DFT results

| Compound | Space group | System | Functional | Displacement of S from the ideal lattice site [Å] |
|---|---|---|---|---|
| ruthenium metal | P6_3/mmc | complex of an interstitial H atom and a substitutional S_Ru defect, supercell of 96 sites, d_pair = 2.17 Å, no host neighbors in common, CN(H–Ru) = 3 | DFT-r2SCAN | 0.65 |